DFT results

Calculations on ordered Sr0.25Ca0.75O (C2/m, monoclinic) with DD-r2SCANH with spin-orbit coupling yield a difference between the lowest direct and fundamental band gaps (E_dir − Eg) in DD-r2SCANH of 0.30 eV.
With DD-r2SCANH with spin-orbit coupling, we obtain for B3 BeSe a difference between the lowest direct and fundamental band gaps (E_dir − Eg) in DD-r2SCANH of 2.00 eV.
Calculations on Ba2SiTe4 (P21/m, monoclinic) with DD-r2SCANH with spin-orbit coupling yield a difference between the lowest direct and fundamental band gaps (E_dir − Eg) in DD-r2SCANH of 0.04 eV.
Calculations on Nd4Na5Ge4O16F (I-4, tetragonal) with DD-r2SCANH (remark: 4f levels left out) yield a difference between the lowest direct and fundamental band gaps (E_dir − Eg) in DD-r2SCANH of 0.00 eV.
Calculations on Cs3SCl (Pnma, orthorhombic) with DD-r2SCANH with spin-orbit coupling yield a difference between the lowest direct and fundamental band gaps (E_dir − Eg) in DD-r2SCANH of 0.00 eV.
Calculations on Cd3SrO4 (Imm2, orthorhombic) with DD-r2SCANH with spin-orbit coupling yield a difference between the lowest direct and fundamental band gaps (E_dir − Eg) in DD-r2SCANH of 0.30 eV.
Calculations on BeY2O4 (Pnma, orthorhombic) with DD-r2SCANH with spin-orbit coupling yield a difference between the lowest direct and fundamental band gaps (E_dir − Eg) in DD-r2SCANH of 0.00 eV.
With DD-r2SCANH with spin-orbit coupling, we obtain for NaK2As (P63/mmc, hexagonal) a difference between the lowest direct and fundamental band gaps (E_dir − Eg) in DD-r2SCANH of 0.00 eV.
With DD-r2SCANH with spin-orbit coupling, we obtain for Mg2Cd3TeS4 (I-4m2) a difference between the lowest direct and fundamental band gaps (E_dir − Eg) in DD-r2SCANH of 0.00 eV.
With DD-r2SCANH with spin-orbit coupling, we obtain for BeZn3Te4 (I-42m, tetragonal) a difference between the lowest direct and fundamental band gaps (E_dir − Eg) in DD-r2SCANH of 0.02 eV.
With DD-r2SCANH with spin-orbit coupling, we obtain for SrO2 (I4/mmm, tetragonal) a difference between the lowest direct and fundamental band gaps (E_dir − Eg) in DD-r2SCANH of 0.00 eV.
Calculations on monazite-type BiPO4 (P21/c) with DD-r2SCANH with spin-orbit coupling yield a difference between the lowest direct and fundamental band gaps (E_dir − Eg) in DD-r2SCANH of 0.08 eV.